Simulation summary

With r2SCAN, we obtain for Ti4MoAu3 (space group P4/mmm) a permittivity at 633 nm (ε1) of 2.9 and a permittivity at 633 nm (ε2) of 21.